{"compound": "initially clean Al(110) with 6.7 F atoms added per nm²", "system": "recoil ejection of AlF from the surface, 4.446 eV outward recoil normal to the surface applied to all of AlF including shared ligands, one trajectory, 7 Al-Al and 1 F-Al bonds to the surface, Al 3.85 Å below the highest atom, A = 0.90 nm², T = 0 K", "method": "r²SCAN molecular dynamics", "peak force opposing AlF ejection [eV/Å]": 3.08, "outward normal displacement Δz of AlF at the force maximum [Å]": 1.01, "θ of ejected AlF (from the normal, on clearing the surface) [deg]": 9, "parallel kinetic energy E_∥ of AlF on clearing the surface [eV]": 0.00, "internal (rotational + vibrational) kinetic energy of the ejected AlF as it comes clear [eV]": 0.01, "substrate kinetic energy as AlF escapes from the surface [eV]": 0.61}